{"compound": "an N vacancy near the interface of Si3N4 on GaN(1-100)", "system": "4.4 Å into the GaN from interface 2, at a site bonded to 4 Ga", "method": "HISS", "remark": "one site in one model; shallow levels aren't counted", "equilibrium charge state with EF = E_VBM of GaN [e]": 1, "most stable defect charge when the Fermi energy is at the bottom of the GaN conduction band [e]": -1}
{"compound": "N_O defect near the Al2SiO5-on-GaN(0001) interface", "system": "Ga-face (0001) GaN against a-Al2SiO5, interface 1, 0.8 Å into the amorphous side, local environment 2 Al + 1 Ga", "method": "r²SCAN", "remark": "one site in one model; shallow levels aren't counted", "equilibrium charge state with EF = E_VBM of GaN [e]": 2, "most stable defect charge when the Fermi energy is at the bottom of the GaN conduction band [e]": -1}
{"compound": "Al vacancy near the heterointerface of Al0.25Ga0.75N grown pseudomorphically on GaN(0001)", "system": "3.5 Å from interface 2 into the Al0.25Ga0.75N facing the N-polar (000-1) face of GaN, bonded to 4 N", "method": "r²SCAN", "remark": "one site in one model; shallow levels aren't counted; the defect moves or rebonds away from this site", "equilibrium charge state with EF = E_VBM of GaN [e]": 3, "most stable defect charge when the Fermi energy is at the bottom of the GaN conduction band [e]": -3}
{"compound": "an O vacancy near the interface of SiO2 on GaN(1-100)", "system": "5.4 Å into the amorphous SiO2 from interface 1, at a site bonded to 2 Si", "method": "HSE", "remark": "one site in one model; shallow levels aren't counted", "equilibrium charge state with EF = E_VBM of GaN [e]": 2, "most stable defect charge when the Fermi energy is at the bottom of the GaN conduction band [e]": 0.00}